formula & space group & method & energy of mixing from Tl3VS4 and Tl3VSe4 in the I-43m structure [meV/atom] \\
\hline
Tl3VSe2S2 & Fmm2 & LDA & -2.211 \\